Calculated properties

r2SCAN+rVV10 predicts that PrSeBr in P2_1/c has a r2SCAN-BTE phonon thermal conductivity at 300 K, maximised over all directions of 1.60 W m-1 K-1.